According to SCAN, Li2MgHgSb2 in P-4m2 (remark: doubtful: it includes the strain energy of another functional's geometry) has an E$_f$ of -0.5 eV/atom. According to AM05, Mo$_5$Ta$_3$ in Amm2 has an E$_f$ of -0.1 eV/atom.